DFT results

compound	functional	stiffness matrix element C46 [GPa]
layered Li₂MnO₃	r2SCAN+U	-12.7